Compound  Space group  Case  Method  Remark  Substitution energy E_sub [eV]
2H beta-CuCNS  -  bismuth substitutional on sulfur, 1 in 8  LDA  doubtful: it includes the strain energy of another functional's geometry  2.66
ilmenite CdSnO3  R-3  V substituting for Sn, 1 in 8  r2SCAN  -  -1.91
Ca5Zn3  No. 69  magnesium substitutional on zinc (site 2 of 3), 1 in 12  HSE06  -  0.58
L12 Ni3Sn  Pm-3m  Ga substituting for Ni, 1 in 24  LDA  doubtful: it includes the strain energy of another functional's geometry  0.03
YCu3Al2  Cmcm  Zr substituting for Y, 1 in 4  r²SCAN+SOC  doubtful: it includes the strain energy of another functional's geometry  0.78
D022 Pd3In  -  titanium substitutional on palladium (site 2 of 2), 1 in 24  HSE06  doubtful: it includes the strain energy of another functional's geometry  -0.37
Sr2Pt4Al3Si  C222  Cd substituting for Al (4-fold site), 1 in 9  HSE06  -  1.00
TiV5W2  No. 139  tantalum substitutional on titanium, 1 in 4  HSE06  -  -0.28
Zr6N  No. 12  arsenic substitutional on nitrogen, 1 in 4  r²SCAN+SOC  doubtful: it includes the strain energy of another functional's geometry  3.28
TiMo2Al8  No. 8  zirconium substitutional on titanium, 1 in 5  PET-MAD-S 1.6 (machine-learned potential)  -  0.13
LaCoAl  No. 57  iridium substitutional on cobalt, 1 in 8  PBEsol  -  -1.17
Heusler MnCo2Si  No. 225  gold substitutional on silicon, 1 in 8  BEEF-vdW  -  2.75
ordered In0.75Ga0.25As  No. 25  silicon substitutional on indium (site 2 of 2), 1 in 12  optB88-vdW  doubtful: it includes the strain energy of another functional's geometry  1.06
Hf3Si2  P4/mbm  Cu substituting for Hf (6-fold site), 1 in 18  SevenNet-l3i5 (machine-learned potential)  -  2.53
Ti4MoC5  No. 166  hafnium substitutional on titanium (site 1 of 2), 1 in 16  PET-MAD-S 1.6 (machine-learned potential)  -  0.06
ordered YSc1.5In1.5N4  No. 12  lead substitutional on yttrium, 1 in 4  PBEsol  -  6.39
BaAs2  Pc  P substituting for As (site 4 of 6), 1 in 24  HSE06  -  0.08
Ta2VFe3  R-3m  Zr substituting for V, 1 in 4  r2SCAN  doubtful  1.58
PdNiSb  No. 216  germanium substitutional on antimony, 1 in 8  optB86b-vdW  doubtful: it includes the strain energy of another functional's geometry  0.38
ZrRh3B  No. 221  palladium substitutional on rhodium, 1 in 24  PBEsol  -  0.85
wolframite NiWO4  -  phosphorus substitutional on nickel, 1 in 4  PBEsol  not the ground state  -0.05
Ti2CuH2  I4/mmm  Ni substituting for Cu, 1 in 5  PBEsol  -  -0.44
Pd4NiCuSn2  No. 47  silver substitutional on nickel, 1 in 4  r2SCAN  -  0.51
ScHfP2  No. 141  zirconium substitutional on hafnium, 1 in 8  r²SCAN+SOC  -  -0.27
GaP  No. 136  arsenic substitutional on phosphorus, 1 in 16  PBEsol  -  0.21
Ca3CoIn3Sn2  P-62m  Cd substituting for Sn, 1 in 6  PET-OMat-S (machine-learned potential)  -  0.35
L12 TiAl3  Pm-3m  Re substituting for Al, 1 in 24  PBEsol  -  -0.36
FeIr3  No. 221  tin substitutional on iridium, 1 in 24  PBEsol  doubtful  -0.47
InGa5AlSb7  Cm  Se substituting for Sb (site 4 of 7), 1 in 21  PBEsol  doubtful  -0.16
Na3InP2O8  No. 12  selenium substitutional on oxygen (site 3 of 3), 1 in 24  LDA  doubtful: it includes the strain energy of another functional's geometry  4.48
Si2CGe  No. 26  lead substitutional on silicon (site 1 of 4), 1 in 16  optPBE-vdW  doubtful: it includes the strain energy of another functional's geometry  2.05
SrAu2Ga  No. 194  cadmium substitutional on gold, 1 in 16  MACE-MPA-0 (machine-learned potential)  -  0.49